Simulation summary

OH-terminated amorphous SiO2 (4.1 OH nm⁻²), band of the Si-O stretch of OH bonded to Si (mixed with the motion of the slab's own bonds; symmetric Si-O stretch of OH bonded to Si; 4 modes per cell) at the reacting site before the step O-H* + HfCl4 → O-HfCl3* + HCl, 1.5 nm² per periodic cell by DFT-PBEsol (remark: one small patch, and a learned potential made the glass) -> average interatomic distance in the bonds that stretch 1.628 angstrom
H-covered Si(001)-2×1, band of the Si-H stretch of SiH bonded to B and two Si (one mode per cell) at the reacting site after the step BH3(g) + H* → BH2* + H2(g) (at a surface Si atom), 2.4 nm² cell by r2SCAN+rVV10 (remark: the product may have lower forms) -> average interatomic distance in the bonds that stretch 1.499 angstrom, longitudinal interatomic force constant (Cartesian IFC) of the bond 15.4 eV/Å²